Simulation summary

At the rVV10 level, Sb2S3 (P21/c) shows a lowest optical phonon at the zone centre (negative if imaginary) of 25.55 cm⁻¹.
According to PBEsol, Ca₂ZnIn₃ (Cm) has a longitudinal speed of sound in a polycrystal of 3.894 km/s, a transverse speed of sound in a polycrystal of 2.239 km/s and an elastic Debye temperature of 254.4 K.
According to PET-OMat-S (machine-learned potential), ZrNi₂In₃ (P6/mmm) has a lowest optical phonon at the zone centre (negative if imaginary) of -63.66 cm⁻¹.
According to LDA, MgCuIn (F4̄3m) has a lowest optical phonon at the zone centre (negative if imaginary) of 161.5 cm⁻¹.
At the optB88-vdW level, Hf4Ga2CN (P-3m1) (on the lattice of Ti4Ga2CN) shows a density of states within about 0.2 eV of the Fermi level of 0.310 states/eV per atom.
At the revTPSS level, Mo₂CSi (P6₃/mmc) shows a density of states within about 0.2 eV of the Fermi level of 0.597 states/eV per atom.
At the r2SCAN level, NbRuBi (F-43m) shows a volume of 20.6 Å³/atom.
At the r2SCAN level, Sn₅S₂Se₂Te (R3m) shows a density of 5.655 g/cm³, a mean distance to the nearest neighbour of 2.870 Å, a lattice constant a of 4.231 Å, a lattice constant c of 53.60 Å and a mean distance from the Sn site to its first shell of neighbours of 3.010 Å.